Calculated properties

crystal; symmetry; case; functional; remark; a_iso(⁶⁷Zn) [MHz]; ⁶⁷Zn anisotropic hyperfine constant b (A∥ = a + 2b) [MHz]
indium gallium zinc oxide; #10; pair made of the gallium vacancy and gallium-site aluminum, Ga and Zn ordered in rows, charge -2, spin 1/2, about Cs symmetry, nucleus: Zn with 5 O at 1.99 to 2.08 Å, 2.08 Å from the atom with the most spin, mean of 2 alike; PBEsol on HSE06 geometries; the isotropic part lacks core polarization; -9.87; -0.64
zinc monoxide; -; zinc-site gold, charge +2, spin 1/2, about Cs symmetry, nucleus: Zn with 4 O at 1.93 to 2.05 Å, 2.03 Å from the atom with the most spin; hybrid DFT (HSE06); the isotropic part lacks core polarization; -10.4; 0.50